Calculated properties

DFT (r2SCAN) run on BaLaBiCuO5 [P4mm] finished: smallest spin wave velocity = 7.3 km/s
DFT (r2SCAN) run on FeOF [P21/c] finished: smallest spin wave velocity = 23 km/s
DFT (r2SCAN) run on Ca2Ir3 [Immm] finished: smallest spin wave velocity = 17 km/s
DFT (r2SCAN) run on Mg14MnFeO16 [Pmmm] finished: smallest spin wave velocity = 0.77 km/s
DFT (r2SCAN) run on LiGaV4O8 [I-4] finished: smallest spin wave velocity = 12 km/s
DFT (r2SCAN) run on CaCu2O3 [Cmmm] finished: smallest spin wave velocity = 8.7 km/s
DFT (r2SCAN) run on V6ZnAl5 [Immm] (remark: The state that began with all its spins parallel has lost its moments, and lies 106 meV per spin above this order in r2SCAN, which is far less than parallel spins do in the model. So its spins don't follow the model, and none of these values can be relied on) finished: smallest spin wave velocity = 170 km/s
DFT (r2SCAN) run on Ba2YFeO5 [Cmc2_1] finished: smallest spin wave velocity = 0.25 km/s
DFT (r2SCAN) run on Mg14MnVO16 [Pmmm] finished: smallest spin wave velocity = 0.63 km/s
DFT (r2SCAN) run on LaBi3Cr4O12 [Pm] finished: smallest spin wave velocity = 8.6 km/s
DFT (r2SCAN) run on La4Co3O9 [Pnma] finished: smallest spin wave velocity = 2.4 km/s